We ran r²SCAN+U on Y2MgMnO6 in P21/c and found that its calculated band gap E_g is 2.93 eV.
When C15H12N2O3 in No. 4 is calculated with HSE06, the calculated band gap E_g is 4.49 eV.
When Cl6ErIn2Li in No. 14 is calculated with HSE06 (remark: 4f levels left out), the calculated band gap E_g is 4.27 eV.
We ran r2SCAN on Ir12P7Sc2 in No. 174 and found that its calculated band gap E_g is 0.00 eV.
We ran r²SCAN+rVV10 on AsGe2S2 in No. 12 and found that its calculated band gap E_g is 0.00 eV.
When Cu2Ga3Sc in No. 71 is calculated with r2SCAN, the calculated band gap E_g is 0.00 eV.
When C11H16O2 in No. 4 is calculated with r²SCAN+rVV10, the calculated band gap E_g is 3.51 eV.
When BaGeMn in No. 129 is calculated with HSE06, the calculated band gap E_g is 0.00 eV.
We ran r2SCAN on CuMgAuO4 in Imma and found that its calculated band gap E_g is 0.19 eV.
When Cr2CsNiO8 in No. 2 is calculated with HSE06, the calculated band gap E_g is 1.94 eV.
When Lu2O5Ti in No. 63 is calculated with HSE06, the calculated band gap E_g is 4.80 eV.
When Ca2Ag3Zn2 in C2/m is calculated with r2SCAN, the calculated band gap E_g is 0.00 eV.
When Mn2O7Sr4 in No. 14 is calculated with HSE06, the calculated band gap E_g is 3.64 eV.
When ordered NbIrGe0.5Si0.5 in No. 6 is calculated with HSE06, the calculated band gap E_g is 1.20 eV.
When BaReCl6 in R-3 is calculated with HSE06, the calculated band gap E_g is 2.90 eV.
When C10H11NO3S in No. 2 is calculated with r²SCAN+rVV10, the calculated band gap E_g is 3.69 eV.